Computed values

Compound; Symmetry; Theory; Volume-normalised absorption cross-section of a small spherical particle in water over 400–700 nm [μm²/μm³]; Volume-normalised absorption cross-section of a small spherical particle in water over 700–1350 nm [μm²/μm³]
SrMg11Pd; C2/m; r²SCAN; 14; 2.7